DFT results

Within GGA-PBE, H-phase CSTi$_{2}$ is found to have a density of states within about 0.2 eV of the Fermi level of 0.243 states/eV per atom.

IrTe$_{2}$ in #205 was studied in AM05, where its density of states within about 0.4 eV of the Fermi level equals 0.672 states/eV per atom.

YScLa2O6 in P-3m1 was studied in GGA-PBEsol, where its volume equals 15.8 Å³ per atom.

Within GGA-PBE, Sn2ZrTiO6 in Pmm2 (+2% uniaxial strain along [001]) is found to have a longest distance from Ti to its first shell of neighbours of 1.715 Å and a mean transverse strain of -0.428 %.

Be$_{3}$CdO$_{4}$ in #6 was studied in GGA-PBEsol, where its lattice constant a equals 4.562 Å, its lattice constant b equals 2.819 Å, its lattice constant c equals 5.893 Å, its density equals 4.459 g/cm³, its mean distance to the nearest neighbour equals 1.660 Å and its β of the conventional cell equals 91.06 °.

Within HSE, a sheet of BaPbSn2F8 (-1.5% biaxial strain in its plane) is found to have a calculated smallest direct gap of 5.483 eV.

Within PET-OMat-S (machine-learned potential), HfNTi in #65 (biaxial ε$_{∥}$ = -1%, (010) plane) is found to have an energy relative to the unstrained cell of 3.454 meV/atom and a mean in-plane stress, positive in tension of -4.044 GPa.

ReVS4 in P-6m2, hexagonal was studied in r2SCAN+rVV10, where its density of states within about 0.2 eV of the Fermi level equals 0.892 states/eV per atom.

Within SevenNet-0 (machine-learned potential), BaMnO$_{6}$SrW in #216 (under an applied pressure of 16 GPa) is found to have a volume of 12.7 Å³ per atom.

CuNiSc$_{2}$V$_{2}$ in #123 (same cell size and shape as Sc$_{2}$V$_{2}$NiAg) was studied in GGA-PBEsol, where its density of states within about 0.2 eV of the Fermi level equals 1.000 states/eV per atom.

Al$_{2}$Ru in #139 (under an applied pressure of 4 GPa) was studied in MACE-MPA-0 (machine-learned potential), where its volume equals 13.5 Å³ per atom.

Within GGA-PBEsol, Rh$_{2}$Si$_{2}$Y in #139 (under an applied pressure of 2 GPa) is found to have a lowest optical phonon at the zone centre (negative if imaginary) of 142.0 cm⁻¹.